First-principles data

Crystal, Symmetry, Theory, Result, experiment
Rb2Pu2ZrTe6, C2/m, r2SCAN+rVV10 shifted to the HSE06 gap, static refractive index n(0) 2.64; ε_∞ 6.95; refractive index at 589 nm 3.35; long-wavelength refractive-index anisotropy 0.435; Δn(589 nm) 1.153; direct absorption onset at α = 1 μm⁻¹ 1.78 eV, -
C16H20Cl2FeMnN6O2, P-1, r2SCAN+rVV10 shifted to the HSE06 gap, static refractive index n(0) 1.71; ε_∞ 2.92; refractive index at 589 nm 1.73; long-wavelength refractive-index anisotropy 0.143; Δn(589 nm) 0.156; Abbe's number 47, -
MgHTe, C2/m, r2SCAN+rVV10 shifted to the HSE06 gap, static refractive index n(0) 2.16; ε_∞ 4.67; refractive index at 589 nm 2.28; long-wavelength refractive-index anisotropy 0.083; Δn(589 nm) 0.104; Abbe's number 14, -
Cs3La2AcSe6, C2/m, r2SCAN+rVV10 shifted to the HSE06 gap, static refractive index n(0) 2.21; ε_∞ 4.87; refractive index at 589 nm 2.34; long-wavelength refractive-index anisotropy 0.082; Δn(589 nm) 0.110; Abbe's number 11, -
TiScLa2O6, P2_1/c, r2SCAN+U shifted to the HSE06 gap, static refractive index n(0) 2.17; ε_∞ 4.72; refractive index at 589 nm 2.30; long-wavelength refractive-index anisotropy 0.024; Δn(589 nm) 0.052; direct absorption onset at α = 1 μm⁻¹ 2.37 eV, -
barium tetraphosphate (Ba3P4O13), P1, r2SCAN shifted to the HSE06 gap, static refractive index n(0) 1.63; ε_∞ 2.65; refractive index at 589 nm 1.64; long-wavelength refractive-index anisotropy 0.011; Δn(589 nm) 0.011; Abbe's number 76, -
CrIn2CaF6, Pmmn, r2SCAN+U shifted to the HSE06 gap, static refractive index n(0) 1.79; ε_∞ 3.20; refractive index at 589 nm 1.84; long-wavelength refractive-index anisotropy 0.021; Δn(589 nm) 0.024; Abbe's number 20, -
Tutton salt K2Cu(SO4)2·6H2O, -, r2SCAN shifted to the HSE06 gap, static refractive index n(0) 1.47; ε_∞ 2.16; refractive index at 589 nm 1.48; long-wavelength refractive-index anisotropy 0.008; Δn(589 nm) 0.008; Abbe's number 98, "refractive index 1.4864 (cyanochroite, at 589 nm, middle principal value), size of the birefringence 0.0184 (monoclinic Tutton's salt, single crystal, at 589 nm)"
MgTlLiF6, P4_2nm, r2SCAN shifted to the HSE06 gap, static refractive index n(0) 1.52; ε_∞ 2.30; refractive index at 589 nm 1.53; long-wavelength refractive-index anisotropy 0.036; Δn(589 nm) 0.037; Abbe's number 51, -
Sr4HgF10, I4/m, r2SCAN shifted to the HSE06 gap, static refractive index n(0) 1.52; ε_∞ 2.30; refractive index at 589 nm 1.53; long-wavelength refractive-index anisotropy 0.000; Δn(589 nm) 0.000; Abbe's number 71, -
In2ScBiS6, P2_1/m, r2SCAN shifted to the HSE06 gap with spin–orbit coupling, static refractive index n(0) 2.74; ε_∞ 7.49; refractive index at 589 nm 3.08; long-wavelength refractive-index anisotropy 0.152; Δn(589 nm) 0.228; direct absorption onset at α = 1 μm⁻¹ 2.41 eV, -
KRb2H3, Immm, r2SCAN+rVV10 shifted to the HSE06 gap, static refractive index n(0) 1.61; ε_∞ 2.58; refractive index at 589 nm 1.66; long-wavelength refractive-index anisotropy 0.001; Δn(589 nm) 0.001; Abbe's number 17, -
YbBr2, Pnnm, r2SCAN+rVV10 shifted to the HSE06 gap, static refractive index n(0) 1.86; ε_∞ 3.44; refractive index at 589 nm 1.91; long-wavelength refractive-index anisotropy 0.053; Δn(589 nm) 0.071; Abbe's number 17, -
wurtz-stannite GaCd2AgSe4, Pmn2_1, r2SCAN+rVV10 shifted to the HSE06 gap, static refractive index n(0) 2.55; ε_∞ 6.50; refractive index at 589 nm 2.77; long-wavelength refractive-index anisotropy 0.021; Δn(589 nm) 0.072; direct absorption onset at α = 1 μm⁻¹ 1.63 eV, -
CoZnAc2O6, Fm-3m, r2SCAN+U shifted to the HSE06 gap, static refractive index n(0) 2.51; ε_∞ 6.29; refractive index at 589 nm 2.76; direct absorption onset at α = 1 μm⁻¹ 2.83 eV; calculated offset of the absorption onset above the band gap 0.84 eV; direct absorption onset at α = 10 μm⁻¹ 2.98 eV, -
Cr4AlCuSe8, F-43m, r2SCAN shifted to the HSE06 gap, static refractive index n(0) 3.14; ε_∞ 9.84; refractive index at 589 nm 4.02; direct absorption onset at α = 1 μm⁻¹ 1.72 eV; calculated offset of the absorption onset above the band gap 0.59 eV; direct absorption onset at α = 10 μm⁻¹ 1.93 eV, -